First-principles data

[DFT (r2SCAN)] beta-Ga2O3 in C2/m, Mg on Ga's site next to Si on Ga's site, charge 0, at a 6-fold site of Ga and a 4-fold site of Ga, C1 symmetry, atom: the defect's Si, with 4 O as neighbours: single-atom (Einstein) wavenumber (stiffest axis, with all other atoms held) = 676 cm-1, single-atom (Einstein) wavenumber (middle axis, with all other atoms held) = 633 cm-1, single-atom (Einstein) wavenumber (softest axis, with all other atoms held) = 599 cm-1
[DFT (r2SCAN)] 2H-MoS2 in P63/mmc, F on S's site next to N on S's site, 2H polytype, at the measured lattice, charge 0, C3v symmetry, atom: the defect's N, with 3 Mo and 1 F as neighbours: single-atom (Einstein) wavenumber (stiffest axis, with all other atoms held) = 589 cm-1, single-atom (Einstein) wavenumber (middle axis, with all other atoms held) = 585 cm-1, single-atom (Einstein) wavenumber (softest axis, with all other atoms held) = 563 cm-1
[DFT (r2SCAN)] ferroelectric orthorhombic HfO₂, nitrogen–scandium defect pair (N_O–Sc_Hf), charge +2, at a 3-fold site of O, C1 symmetry, atom: the defect's N, with 2 O, 1 Sc and 1 Hf as neighbours: single-atom (Einstein) wavenumber (stiffest axis, with all other atoms held) = 792 cm-1, single-atom (Einstein) wavenumber (middle axis, with all other atoms held) = 563 cm-1, single-atom (Einstein) wavenumber (softest axis, with all other atoms held) = 545 cm-1
[DFT (r2SCAN)] beta-SiC, boron–carbon defect pair (B_Si–C_Si), 3C polytype, charge 0, Cs symmetry, atom: the defect's B, with 3 C as neighbours: single-atom (Einstein) wavenumber (stiffest axis, with all other atoms held) = 741 cm-1, single-atom (Einstein) wavenumber (middle axis, with all other atoms held) = 735 cm-1, single-atom (Einstein) wavenumber (softest axis, with all other atoms held) = 531 cm-1
[HSE06 at r2SCAN's lattice] rhombohedral LaAlO3 in R-3c, N on O's site next to Si on Al's site, charge +1, C1 symmetry, atom: the defect's N, with 1 Si, 1 Al and 3 La as neighbours: single-atom (Einstein) wavenumber (stiffest axis, with all other atoms held) = 641 cm-1
[HSE06 at r2SCAN's lattice] C in Fd-3m, O on C's site next to O on C's site, charge +1, Cs symmetry, atom: the defect's O with the shorter distance to its nearest C, with 2 C as neighbours: single-atom (Einstein) wavenumber (stiffest axis, with all other atoms held, 96-site cell, one k-point) = 886 cm-1
[DFT (r2SCAN)] alpha-BeO, vacancy–hydrogen defect pair (V_O–Hᵢ), charge -3, C1 symmetry, atom: the defect's H, with 2 Be as neighbours: single-atom (Einstein) wavenumber (stiffest axis, with all other atoms held) = 2027 cm-1, single-atom (Einstein) wavenumber (middle axis, with all other atoms held) = 1685 cm-1, single-atom (Einstein) wavenumber (softest axis, with all other atoms held) = 1174 cm-1